Calculated properties

r2SCAN+rVV10 run on TiSe3(201) (P21/m) finished: surface formation energy = 0.3 J m⁻²
r2SCAN run on CuGa3As2Te2 (P-4m2), V(Cu)^0 center finished: ΔM_tot per vacancy = 0.00 μB
the Bethe-Salpeter equation (on r2SCAN's bands, from HSE06's gap) run on Cs2CaH4 (I4/mmm), gap: HSE06 finished: E_opt (lowest bright exciton, band gap from HSE06) = 3.24 eV
r2SCAN+rVV10 run on α-Ga2O3(0001) finished: electron affinity χ from a semilocal functional = 3.48 eV, ionisation potential from a semi-local functional = 7.07 eV; vs lab value: Ga2O3 (β): electron affinity = 4 eV (bulk)